## rhombohedral ReBaF6(11-20) surface (R-3m, rhombohedral), 11.2 Å thick
PBEsol results
electron affinity χ: 4.2 eV

## trigonal Cu3CsO2 (P-3m1, trigonal), Pt_Cu, 16.7% Pt substitution
SCAN+rVV10 results
calculated largest energy gap near the Fermi level: 1.024 eV
calculated HOMO-LUMO energy gap ΔEHL: 0.000 eV